DFT results

Compound; Symmetry; System; Functional; Remark; Magnetic moment per atom [μB/atom]; experiment
dicobalt boride; #140; -; BLYP; -; 0.70; saturation moment per atom = 0.507 μB (Al2Cu type, bulk magnetic measurements)
Fe5Ge; P4/mmm; -; r²SCAN+SOC; -; 2.16; -
NaTlMnH6; #216; -; HSE06 hybrid DFT; not the ground state; 0.33; -
CoPdAu2In; P3m1; -; DFT-LDA; -; 0.00; -
La3Mn2N3P2; #139; -; DFT (PBEsol); -; 0.28; -
TbAgS2; #166; -; PBEsol+U+SOC; -; 1.48; -
CrTlOCl4; #5; fixed MoTlOCl4 cell; r²SCAN+rVV10; -; 0.14; -
CsCl-type CoSi; Pm-3m; -; r²SCAN+rVV10; -; 0.46; -
Co2NiCu3; #156; -; TPSS; -; 0.64; -
Zr2TiVS8; #164; -; rev-vdW-DF2; -; 0.08; -
Mn4Pt2CuAg; #21; -; BEEF-vdW; -; 0.02; -
FeZnGe2O6; #146; -; HSE06 hybrid DFT; -; 0.40; -
TaNb2Cr2N5; #44; -; r2SCAN meta-GGA; -; 0.51; -
Ni2CoPb; #216; fixed Ni2CoSn cell; MGGAC; -; 0.51; -
Fe5Pt4; I4/mmm; spins ferromagnetic; PBEsol+SOC; -; 1.65; -
Mn4FePtNi4; #83; -; DFT (PBEsol); -; 2.05; -
Sb4MnSe8; #166; -; r2SCAN meta-GGA; -; 0.32; -
ReFe2Si; #225; -; HSE06 hybrid DFT; -; 0.73; -
FeNb2Ga2; #127; -; r2SCAN meta-GGA; -; 0.47; -
CaCoSb2; #129; 8 GPa; HSE06 hybrid DFT; -; 0.44; -
FeCo4Pt6Rh; Pmm2; -; DFT-LDA; -; 0.99; -
TlCuF3; #221; -; TM; -; 0.20; -
chromous oxide; #131; -; PBEsol+SOC; -; 0.00; -
C5H13Cl3N2Mn; #4; -; HLE17; -; 0.21; -
manganese aluminium boride MAB phase; #65; UUD spin structure; r2SCAN meta-GGA; -; 0.21; -
Mn2CoAl; #216; under biaxial strain of +1.5% in the (110) plane; WC; -; 1.83; unstrained Mn2CoAl (inverse Heusler, F-43m): saturation moment per atom = 0.5 μB
FePtPdNi; Pmm2; -; AM05; -; 1.13; -
MnAu2Ag6; #2; [100] axis strained uniaxially by +2%; vdW-DF-cx; -; 0.47; -
Hf3Co4Ga; #123; -; BLYP; -; 0.20; -
Co5Al; #189; under biaxial strain of -2% in the (0001) plane; DFT-LDA; -; 0.98; -
Zr2OsCo; #166; under biaxial strain of -3% in the (110) plane; HSE06 hybrid DFT; not the ground state; 0.00; -
RuAg2Cu3; #156; under biaxial strain of +2.4% in the (0001) plane; r²SCAN-L; doubtful; 0.17; -